First-principles data

Q: What does DFT (PBEsol) give for Mg2RaSe4Sr (Cm)?
A: The magnetization M is 0.0 μB per atom.

Task: estimate the DFT (r2SCAN) result for CuLiO2Pd (Cmcm).
Answer: magnetization M 0.0 μB per atom

Q: What does r2SCAN+rVV10 give for Cl2GeIRb (Cm)?
A: The magnetization M is 0.0 μB per atom.

Task: estimate the DFT (r2SCAN) result for Ba3Zn2As2O2 (R-3m).
Answer: magnetization M 0.0 μB per atom

Task: estimate the DFT (r2SCAN) result for BBe2N (P-3m1).
Answer: magnetization M 0.0 μB per atom

Q: What does DFT (r2SCAN) give for SrYIr4 (F-43m)?
A: The magnetization M is 0.0 μB per atom.

Q: What does r2SCAN+D4 give for Ti(N3)Cl3 (P-1)?
A: The magnetization M is 0.0 μB per atom.

Task: estimate the r2SCAN+D4 result for HgAs2Br4 (P-1).
Answer: magnetization M 0.0 μB per atom

Q: What does DFT (r2SCAN) give for RuRhSb2 (P21/m)?
A: The magnetization M is 0.0 μB per atom.

Q: What does r2SCAN+rVV10 give for Cu3Na3P2 (Cmcm)?
A: The magnetization M is 0.0 μB per atom.

Task: estimate the DFT (r2SCAN) result for Br4CaSc2Te2 (C2/m).
Answer: magnetization M 0.0 μB per atom

Task: estimate the DFT (PBEsol) result for BaFe2HoO5 (P4/mmm) (remark: 4f moments left out).
Answer: magnetization M 0.0 μB per atom

Q: What does DFT (r2SCAN) give for Ba3S4Sn (R3m)?
A: The magnetization M is 0.0 μB per atom.

Q: What does r2SCAN+rVV10 give for Cl4S (P-1)?
A: The magnetization M is 0.0 μB per atom.

Q: What does vdW-DF-cx give for BrOTm (P4/nmm) (remark: 4f moments left out)?
A: The magnetization M is 0.0 μB per atom.

Q: What does r2SCAN+rVV10 give for PaSb2 (P4/nmm)?
A: The magnetization M is 0.0 μB per atom.

Q: What does DFT (r2SCAN) give for PdSb2 (Pa-3)?
A: The magnetization M is 0.0 μB per atom.

Task: estimate the HSE06+D3 result for Ca2I2Po (R-3m).
Answer: magnetization M 0.0 μB per atom

Task: estimate the r2SCAN+rVV10 result for MgS4Si (C2/m).
Answer: magnetization M 0.0 μB per atom

Task: estimate the r2SCAN+rVV10 result for Ge3La2Li2 (Cmcm).
Answer: magnetization M 0.0 μB per atom

Q: What does r2SCAN+rVV10 give for SrCuP (P63/mmc)?
A: The magnetization M is 0.0 μB per atom.

Q: What does r2SCAN+rVV10 give for Rb2Hg3Sn2F12 (C2/m)?
A: The magnetization M is 0.0 μB per atom.

Q: What does r2SCAN+D4 give for Ge2Sb2Te5 (Cm)?
A: The magnetization M is 0.0 μB per atom.

Task: estimate the r2SCAN+rVV10 result for TlYSe2 (R3m).
Answer: magnetization M 0.0 μB per atom